First-principles data

Crystal & Case & Functional & Remark & Result \\
\hline
indium gallium oxide (amorphous, 3 In per 1 Ga) & O atom (neighbours In at 2.08 Å (which has 5 O), In at 2.08 Å (5 O), In at 2.13 Å (6 O)), defect-free, melt-quenched sample 2, broadened by 1 eV, energy scale aligned to the experimental peak of ZnO & LAK with a full core hole on r2SCAN geometries & not checked against measurements; a learned potential made the glass & O K-edge absorption intensity at the top of peak 1 of 3 (as a cross section) 1.05 Mb; peak absorption cross section at the oxygen K edge (2nd peak out of 3) 0.58 Mb; O K-edge XANES peak cross-section (peak 3 of 3) 0.49 Mb \\
the gas-phase dissociative ionization e⁻ + SiF2ClI → SiFClI⁺ + F + 2 e⁻ & - & r2SCAN-D4//ωB97X-D3(BJ) & not checked against measurements & minimum energy thermochemically required for the reaction at 0 K 14.37 eV \\